clean NiAl(110) surface, ordered monolayer of the thiol C6H5F9S (R-SH → RS* + ½ H2, R = 1H,1H,2H,2H-perfluorohexyl), 2.47 molecules per nm², 2 per cell by r2SCAN+rVV10 on rev-vdW-DF2 geometries (remark: not checked against measurements) -> reaction energy per molecule (from the uncoated surface and the gas, negative if favourable) -1.69 eV, work function of the uncoated surface 4.85 eV
amorphous InGaZnO_x (In/Ga/Zn molar ratio 2/1/1), Zn atom (bonded to 4 O; 2.65 Å from the defect) at an O vacancy with one H 3.1 Å away (charge -1; as H on metal; the missing O was bonded to 1 Ga and 2 Zn; the metals nearest to the vacant site are Zn at 1.6 Å, Ga at 1.6 Å, Zn at 2.2 Å, Zn at 2.6 Å and In at 3.3 Å) by LAK on r2SCAN geometries (remark: such values missed their lab check; a learned potential made the glass; the structure isn't a minimum in HSE06; it may ionize in a larger cell; metals trap two of the electrons, and in HSE06 such forms are almost never as stable as charge +1) -> quadrupole coupling C_Q of ⁶⁷Zn 40.6 MHz
a Si vacancy near the interface of SiO2 on Si0.5Ge0.5(001) strained to Si, 0.9 Å into the Si0.5Ge0.5 from interface 1, at a site bonded to 1 Ge + 2 O + 1 Si by TASK (remark: one site in one model; shallow levels aren't counted; the defect moves or rebonds away from this site) -> stable charge with the Fermi level at the VBM of Si0.5Ge0.5 0.00 e, stable charge with the Fermi level at the CBM of Si0.5Ge0.5 -1 e
shorted capacitor of polar (Pca21) Hf0.5Zr0.5O2 (001) on Ti-ended TiN(111) and under Al(111), 8 cation planes thick, ordered alloy, rock-salt TiN and fcc Al strained to fit the film, abrupt single-domain model, polarization counted from cubic fluorite, at the top electrode by PBEsol with a finer k-mesh on r2SCAN+rVV10 geometries (remark: the same calculation in r2SCAN+rVV10 missed its lab check; the top electrode is strained by up to 6.9%; an electrode reconstructed; includes any change in the interface's bonding) -> change in the electron barrier on polarization switching (pointing away from the electrode minus toward it) -0.42 eV
reaction MoCp2Cl* → MoCp2* + Cl* on Mo(110) by harmonic transition-state theory on optB88-vdW//rev-vdW-DF2 (remark: the same calculation in rev-vdW-DF2 missed its lab check on barriers; an adsorbate's ring lies on the surface, and has nearly left its metal) -> log10 of the forward rate constant in s⁻¹ (200 °C) 11.6, log10 of the forward rate constant in s⁻¹ (300 °C) 11.8, log10 of the forward rate constant in s⁻¹ (400 °C) 11.9, log10 of the backward rate constant in s⁻¹ (300 °C, per site at unit coverages) 8.6
a-Ga-Zn-O (cation ratio Ga:Zn = 1:5), O atom (bonded to 1 Ga and 3 Zn; 3.45 Å from the defect) at an O vacancy holding two H (charge 0; as two H on metals; the missing O was bonded to 4 Zn; nearest metals Zn at 2.0 Å, Zn at 2.1 Å, Zn at 2.4 Å, Zn at 2.8 Å and Zn at 2.9 Å) by r2SCAN (remark: not checked against measurements; a learned potential made the glass; includes a lasting rearrangement of the glass; with the core hole its sign may differ) -> initial-state O 1s binding-energy shift (relative to its element's mean in the defect-free film) 0.17 eV, initial-state O 1s binding-energy shift (relative to the same atom without the defect) -0.16 eV
single Cs atom on freestanding 1H-WSe2 monolayer with two adjacent Se column vacancies (four Se atoms missing) by rev-vdW-DF2 on r2SCAN+rVV10 geometries (remark: the same calculation in r2SCAN+rVV10 missed its lab check) -> binding energy (at its deepest site, against the free atom, positive if bound) 2.59 eV, energy relative to the free atom (at the transition state for passing through) 1.00 eV, energy relative to an adatom on the pristine sheet (at its deepest site) -1.47 eV, energy relative to an adatom on the pristine sheet (at the transition state for passing through) 2.12 eV
RuCl4 adsorbed on Al/Ru-terminated RuAl(110) by detailed balance with unit sticking on optB88-vdW//rev-vdW-DF2 (remark: the same calculation in rev-vdW-DF2 missed its lab check on binding energies) -> log10 of the desorption rate constant in s⁻¹ (200 °C) -43.0, log10 of the desorption rate constant in s⁻¹ (300 °C) -32.4, log10 of the desorption rate constant in s⁻¹ (400 °C) -24.9
reaction SiHCl3* → SiHCl2* + Cl* on Si-terminated IrSi(011) (axes b < a < c) precovered with 3.8 PF3 per nm², 1.57 nm² cell by RPBE//rev-vdW-DF2 (remark: a lower path, on which other bonds change too, may exist) -> energy of the transition state relative to the gas-phase reactant 2.40 eV
GaP (F-43m), recoiling Ga atom, bonded to 4 P, 144-atom cell at 0 K, kicked along [0.27 -0.77 1], 48° from pointing at a bonded neighbour, on a line that passes 0.9 Å from the Ga atom 3.8 Å ahead, one trajectory after a recoil of 13.1 eV by r2SCAN molecular dynamics -> kinetic energy of the struck atom (at 6.77 fs) 12.36 eV, kinetic energy of the struck atom (at 8.69 fs) 11.94 eV, kinetic energy of the struck atom (at 12.65 fs) 10.94 eV, kinetic energy of the struck atom (at 18.93 fs) 9.50 eV, kinetic energy of the struck atom (at 25.66 fs) 8.36 eV, kinetic energy of the struck atom (at 40.69 fs) 5.68 eV
α-germanium, N-vacancy complex, at the measured lattice, charge -2, spin 1/2, about Cs symmetry, nucleus: Ge with 3 Ge at 2.48 to 2.53 Å, with the most spin, mean of 2 alike by r2SCAN on HSE06 geometries (remark: probably depends on the cell's size; sensitive to the k-mesh) -> net spin on the atom (in its Voronoi cell) 0.158 electrons
hafnium silicate (HfSiO4) (I41/amd), Fe incorporated on the Si sublattice by r2SCAN -> unpaired electrons (charge +2) 2, unpaired electrons (charge +1) 3, unpaired electrons (charge 0) 4, unpaired electrons (charge -1) 5, unpaired electrons (charge -2) 4, unpaired electrons (charge -3) 3
wurtzite aluminum nitride (P63mc), As incorporated on the Al sublattice, net spin 0 μB at charge +2 and 1 μB at charge +1 by r2SCAN (remark: one charge is never the lowest (negative U); such barriers missed their lab check, and real ones can be far lower) -> Marcus capture barrier (electron capture at charge +2) 0.10 eV, classical capture barrier from the configuration-coordinate curves (hole capture at charge +1) 0.51 eV, Marcus capture barrier (hole capture at charge +1) 0.44 eV
titanium silicon carbide (Ti3SiC2) (P63/mmc), vacancy-mediated Au diffusion, on Si's site, paired with a vacancy of Si by RPBE on r2SCAN geometries (remark: the same calculation in r2SCAN missed its lab check) -> activation energy of diffusion at a fixed vacancy concentration 0.58 eV
interstitial Pt in a-SiN:H with 20 at.% H, Fermi level at mid-gap by r2SCAN (remark: not checked against measurements; the glass is a bond-switching model) -> most stable charge state 0.00 e
aqueous [Ag(C2H8N2)(OH)], distorted T-shaped, singlet, ligand bound by 2 amine N; ligand, in any protonation state: ethylenediamine by B3LYP-D4/C-PCM with no outer waters -> highest harmonic wavenumber 3808 cm-1
Si(111) with one Br bonded to every outermost Si atom, etch step (*Si)3SiBr + Cl(g) → Si-Cl-Si, with the radical bridging the two atoms whose bond has parted (Cl• breaking the Si-Si back bond), 1.15 nm² cell by r2SCAN+rVV10 (remark: its electronic state is in doubt; without the halogen atom's spin-orbit coupling) -> zero-point correction to the reaction energy (from the separated reactants to the product) 0.04 eV
hydroxylated wurtzite-phase ZnO(10-10) carrying 3.0 terminal and 3.0 bridging OH with 3.0 co-adsorbed H2O per nm², Cl atom (bonded to Zn of the surface; accepting 2 H bonds from O) of reacted SiMe3Cl (split into C3H10OSi (with OH from the slab, with no bond to the surface) and Cl (on Zn)), coverage 0.75 per nm² by r2SCAN ΔSCF on r2SCAN+rVV10 geometries (remark: not checked against measurements; other products may be lower) -> core-level Cl 2p3/2 binding-energy shift (relative to Cl bonded to Si in gaseous SiMe3Cl) -1.91 eV, initial-state part of the Cl 2p3/2 shift (relative to Cl bonded to Si in gaseous SiMe3Cl) -0.43 eV, final-state (screening) part of the Cl 2p3/2 shift (relative to Cl bonded to Si in gaseous SiMe3Cl) -1.48 eV
the reaction Si3H8* → SiH3SiHSiH3* + H* on Si-terminated NbSi2(10-12) precovered with 6.5 Br per nm², 1.53 nm² cell by RPBE//rev-vdW-DF2 (remark: the surface itself rearranges; the layer rearranges into a higher form than its reference, and a lower one may exist; the barrier may be far too high, as the top wasn't joined to the reactant; getting through the layer probably has a higher barrier; no saddle, as the path falls straight to the products) -> energy of the proposed path's top relative to the gas-phase reactant 2.27 eV
Al3Sc (Pm-3m), Sb migration by the vacancy mechanism, on Al's site, paired with a vacancy of Al by r2SCAN (remark: this method missed its lab check) -> activation energy of diffusion at a fixed vacancy concentration 0.72 eV
α-alumina, complex formed by Hf incorporated on the Al sublattice and Zr incorporated on the Al sublattice, in its lowest form at each charge by DD-r2SCAN (remark: not checked against measurements) -> lowest principal value of the elastic dipole (positive if it expands the crystal) (charge 0) 28.1 eV, middle principal value of the elastic dipole (positive if it expands the crystal) (charge 0) 45.0 eV, highest principal value of the elastic dipole (positive if it expands the crystal) (charge 0) 45.0 eV
a-In-Zn-O (cation ratio In:Zn = 1:5), O atom (bonded to 2 In and 2 Zn; 2.92 Å from the defect) at an O vacancy holding two H (charge +2; as one H on metal and a hydroxyl; the missing O was bonded to 4 Zn; nearest metals Zn at 1.7 Å, Zn at 2.0 Å, Zn at 2.2 Å, Zn at 2.6 Å and In at 3.1 Å) by r2SCAN (remark: such values missed their lab check; a learned potential made the glass; includes a lasting rearrangement of the glass) -> quadrupole coupling C_Q of ¹⁷O 2.23 MHz, field-gradient asymmetry η 0.74
bare (111)-oriented aluminum surface, C atom (in CH3Al; bonded to 3 H and Al) of the adsorbed product of the step AlMe2* → AlMe* + Me* (earlier: AlMe3 monomer dissociates at its bond to Me), coverage 0.91 per nm² by PBEsol ΔSCF on r2SCAN+rVV10 geometries (remark: its lab check passed, but had no case like this; the product may have lower forms) -> core-level C 1s binding energy (from the Fermi level, calibrated to one measured line) 283.81 eV
adsorbed N atom on PF3-precovered Rh(111), PF3 precoverage 3.0 × 10¹⁴ cm⁻², 1.01 nm² cell by RPBE//rev-vdW-DF2 (remark: the same calculation in rev-vdW-DF2 missed its lab check on clean surfaces) -> formation energy (against NH3(g) and H2(g)) 0.85 eV, change in adsorption energy from the clean surface (positive if weaker) 0.08 eV
GaN(10-10) with one NH2 on each top Ga and one H on each top N, recoil ejection of Ga(NH2) from the surface, kick along the outward normal to the group Ga(NH2) as a whole, which has 3 Ga-N bonds to the surface and whose Ga lies 2.47 Å below the highest atom, 0.99 nm² cell at 0 K by RPBE on r2SCAN geometries (remark: not checked against measurements) -> frozen-atom removal energy (to take neutral Ga(NH2) far away with every atom frozen) 5.83 eV
rutile germanium dioxide, Os incorporated on the Ge sublattice, in its lowest form at each charge by r2SCAN (remark: not checked against measurements) -> lowest principal value of the elastic dipole (positive if it expands the crystal) (charge +2, Fermi level at the valence band top) 5.6 eV, middle principal value of the elastic dipole (positive if it expands the crystal) (charge +2, Fermi level at the valence band top) 6.8 eV, highest principal value of the elastic dipole (positive if it expands the crystal) (charge +2, Fermi level at the valence band top) 16.0 eV
Mg-doped polar orthorhombic HfO2 (Pca2₁) with Mg on 6.25% of cation sites and charge-compensating vacancies on 3.12% of O sites, (111) film at 0% biaxial strain, one quasi-random Hf30Mg2O62 cell, uniform polarization reversal with oxygen crossing the cation planes, through Pbcm by LDA (remark: the same calculation in r2SCAN+rVV10 missed its lab check; real films switch at far lower fields) -> intrinsic coercive field from the path's steepest slope (forward) 22.2 MV/cm, intrinsic coercive field from the path's steepest slope (backward) 18.4 MV/cm
EtSH adsorbed on bare monoclinic ZrO2(001), coverage 0.93 per nm², reacted: split into C2H5S (on Zr) and H (on O), 1 S-H bond opened by RPBE-D3//r2SCAN+rVV10 (remark: not checked against measurements; the surface is metastable, as it has a lower form; other products may be lower) -> reactive adsorption energy from the gas (negative if exothermic) -1.53 eV
adsorbed Zn3 cluster on the basal plane of monolayer 1T-PtSe2, lowest heaped or upright form by r2SCAN+rVV10 -> shortest Zn-Zn distance within the cluster 2.46 Å, shortest distance to a surface Se atom 2.60 Å, net Bader charge on the cluster 0.87 e, net Hirshfeld spin moment on the cluster 0.0 μB, adhesion energy against the free cluster frozen in this shape (positive if bound) 1.65 eV
Er-doped polar orthorhombic Hf0.5Zr0.5O2 (Pca2₁) with Er on 6.25% of cation sites and charge-compensating vacancies on 1.56% of O sites, (001) film at 0% biaxial strain, one quasi-random Hf15Zr15Er2O63 cell, uniform polarization reversal with oxygen crossing the cation planes, through Pbcm by r2SCAN+rVV10 (remark: 4f levels left out) -> volume per cation site (at the transition state) 33.10 Å³, calculated band gap (at the transition state) 3.8 eV
aqueous cleavage of the Si-O bond of Si(OH)2-O in the ring Si(OH)2O(SiH2O)2 (a cluster model of strained SiO2) by OH⁻ with N(CH3)4⁺, 3 further explicit waters, etchant at 1 mol/L, its parts already together, associative path by LC-ωPBE-D3(BJ)/SMD//B3LYP-D4 (remark: this method missed its lab check) -> Gibbs energy barrier at 25 °C (largest rise from the reactants or any minimum reached first) 55.4 kJ/mol, log10 of the Eyring rate per bond in s⁻¹ (25 °C, 1 mol/L of preassociated etchant) 3.1
amorphous Ga2O3, Ga atom (bonded to 4 O; to 5 O without the defect; 2.89 Å from the defect) at an O vacancy holding two H (charge 0; as two H on metals; the missing O was bonded to 3 Ga; nearest metals Ga at 1.7 Å, Ga at 2.1 Å, Ga at 2.9 Å, Ga at 3.2 Å and Ga at 3.5 Å) by HSE06 on r2SCAN geometries (remark: such values missed their lab check; a learned potential made the glass; the sign means little, as η is near 1) -> quadrupole coupling C_Q of ⁷¹Ga 29.1 MHz